DFT (PBEsol) gives the (010) surface plane of orthorhombic SiGe [Ama2] (22.2 Å slab, dangling bonds saturated with H) a computed band gap of 0.56 eV. As measured, Si0.5Ge0.5 (alloy, amorphous) has an optical gap of 1.43 eV (film, hydrogenated a-Si,Ge:H, about 50 at.% Ge, magnetron sputtered, Tauc plot).
DFT (PBEsol) gives a (010) film of FeTe2 (about 9 Å thick, with Se for the outermost Te) a density of states within about 0.2 eV of the Fermi level of 0.778 states/eV per atom, a spin polarisation near the Fermi level of -28.80 % and a largest spin moment on one atom of 1.238 μB.
DFT (PBE) gives a neutral O vacancy in BNbO4 [I41/amd] (36-atom cell, from the pure elements) (remark: doubtful: it includes the strain energy of another functional's geometry) a formation energy of 5.01 eV.
DFT (PBEsol) gives tetragonal TaP [I41md] (remark: doubtful) a shear modulus (Hill average) of 127.0 GPa, a Young's modulus (Hill average) of 319.6 GPa, an elastic constant C11 of 390.6 GPa, an elastic constant C12 of 168.8 GPa, an elastic constant C13 of 138.3 GPa and an elastic constant C33 of 322.9 GPa.
r2SCAN meta-GGA gives neutral O_i in wurtzite MgO (O-rich environment, 48 atoms per supercell) a formation energy of 1.38 eV.
PBE+D3(BJ) gives a sheet of PdAs2 [I4/mmm] (3 layers) a work function of 4.46 eV.
DFT (PBEsol) predicts that neutral V_Ti in hexagonal TiNiCd [P-62m] (calculated in a cell of 27 atoms) has a density of states within about 0.4 eV of the Fermi level of 0.985 states/eV per atom, a spin polarisation near the Fermi level of 0.48 %, a net spin moment of the cell of 0.117 μB and a largest spin moment on one atom of 0.051 μB.
PET-OMAD-S (machine-learned potential) predicts that the (11-20) surface plane of trigonal TaNbC [P3m1] (slab thickness = 7.8 Å) has a surface energy of 3.33 J/m².